Computed values

- trigonal Bi1 Cs1 O6 Te1 in P312, trigonal: DFT-r2SCAN formation energy -1.2 eV/atom
- orthorhombic B4 V1 W2 in Immm, orthorhombic: DFT-r2SCAN formation energy -0.5 eV/atom
- HfTa2Ga4 in I4/mmm: DFT-r2SCAN formation energy -0.4 eV/atom
- hexagonal Ir3 Re1 in P6_3/mmc, hexagonal: DFT-r2SCAN formation energy -0.1 eV/atom
- tetragonal Cd1 Cu2 Yb5 in I4/mcm, tetragonal: DFT-r2SCAN formation energy -0.2 eV/atom
- SrCaGe in P-62m: DFT-r2SCAN formation energy -0.7 eV/atom
- tetragonal Ag1 Bi2 Sr1 in P4/nmm, tetragonal: r2SCAN+rVV10 formation energy -0.5 eV/atom
- monoclinic Nb1 Ni2 Se2 Te1 in P2_1/m, monoclinic: r2SCAN+rVV10 formation energy -0.6 eV/atom